Relaxed structures from a DFT study of Al on La's site next to a vacancy of La in La2O3 (P-3m1)

They can include metastable forms, forms that only their symmetry keeps from distorting, and reference structures, such as a clean host or a free molecule. Many lattices were held, and may come from another functional. Learned potentials proposed many of the starting structures, and made any amorphous part.

A supercell with the defect (1 Al, 46 La and 72 O atoms, charge -3), relaxed in r2SCAN:
119
Lattice="0 13.6321 0 11.8057 -6.816 0 0 -6.816 -12.254" pbc="T T T"
O 9.851 -10.264 -12.222
O 4.241 -6.971 -12.193
O 7.966 -6.889 -12.246
O 9.788 -3.419 -12.242
O 0.024 0.035 -12.225
O 7.817 -0.017 -12.23
O 2.067 -3.023 -12.149
O 11.548 -0.196 -12.087
La 3.92 -4.489 -10.857
La 11.8 -11.406 -10.778
La 5.919 -7.916 -10.75
La 1.961 5.713 -10.837
La 9.834 -7.969 -10.721
La 7.894 -4.549 -10.741
La 9.851 -1.174 -10.708
La 1.977 -1.105 -10.695
La 5.897 -1.11 -10.725
La 0.013 2.258 -10.715
La 3.9 2.274 -10.722
La 7.859 2.253 -10.74
O 1.992 -5.643 -10.192
O 7.882 -9.136 -10.063
O 11.796 -9.134 -10.087
O 9.859 -5.686 -10.053
O 5.903 -5.619 -10.112
O 7.813 -2.296 -10.069
O 9.816 1.14 -10.069
O 5.876 1.16 -10.056
O 3.948 4.54 -10.115
O 3.97 -2.246 -10.039
O 1.955 1.197 -10.008
O 0.043 4.493 -10.048
O 3.93 -4.512 -8.366
O 1.963 5.758 -8.419
O 9.794 -7.968 -8.325
O 5.978 -7.873 -8.269
O 7.884 -4.584 -8.315
O 1.978 -1.103 -8.259
O 9.869 -1.139 -8.291
O 7.859 2.246 -8.267
O 11.804 2.165 -8.324
O 3.913 2.271 -8.276
O 11.795 -4.55 -8.197
O 5.859 -1.074 -8.239
La 5.886 -5.607 -7.667
La 3.936 4.585 -7.667
La 2.013 7.972 -7.684
La 9.865 -5.706 -7.578
La 0.002 -2.305 -7.637
La 3.912 -2.253 -7.614
La 7.862 -2.278 -7.628
La 9.818 1.104 -7.633
La 5.853 1.179 -7.592
La 0.068 4.536 -7.608
La 7.874 4.513 -7.636
La 1.938 1.164 -7.479
O 11.688 -7.191 -6.263
O 2.186 3.737 -6.322
O 1.954 -3.486 -6.184
O 5.886 -3.397 -6.174
O 9.521 -3.258 -6.183
O 5.934 3.457 -6.165
O 3.931 6.891 -6.173
O 7.893 -0.025 -6.095
O 3.839 0.092 -6.075
O 9.85 3.353 -6.128
O 8.038 -6.743 -5.996
O 0.01 6.656 -6.027
La 1.928 5.622 -4.652
La 9.903 -7.893 -4.638
La 3.937 -4.516 -4.625
La 8.034 -4.543 -4.613
La 9.896 -1.278 -4.613
La 5.92 -1.13 -4.638
La 7.875 2.245 -4.609
La 3.796 2.313 -4.551
La 11.802 2.256 -4.609
La 5.928 5.704 -4.627
La 1.876 -0.988 -4.522
O 1.509 1.429 -4.458
O 5.95 -5.636 -3.992
O 10.303 -5.467 -4.013
O 3.908 -2.211 -4.037
O 5.856 1.147 -4.035
O 9.845 1.069 -3.96
O 0.034 4.051 -4.02
O 7.884 4.535 -3.981
O 3.946 4.609 -3.991
O 1.974 7.957 -3.973
O 7.876 -2.288 -3.913
O 11.791 4.515 -3.948
Al 0.073 2.244 -3.794
O 4.01 2.363 -2.255
O 1.905 5.695 -2.254
O 7.992 -4.61 -2.204
O 1.944 -1.23 -2.216
O 9.942 -1.21 -2.184
O 5.935 -1.137 -2.237
O 7.859 2.243 -2.172
O 11.791 2.262 -2.169
O 5.916 5.711 -2.2
O 9.814 5.723 -2.221
O 3.951 9.128 -2.195
O 0.056 2.251 -2.004
La 5.798 1.14 -1.557
La 7.894 -2.298 -1.51
La 3.911 -2.183 -1.549
La 9.842 1.083 -1.524
La 3.905 4.54 -1.532
La 7.861 4.541 -1.532
La 1.98 7.965 -1.534
La 5.939 7.991 -1.542
La 0.016 11.391 -1.509
La 9.955 -5.708 -1.429
La 0.099 4.47 -1.415
O 6.033 -3.451 -0.07
O 5.862 3.455 -0.029
O 3.905 6.89 -0.004
O 1.957 10.218 -0.003
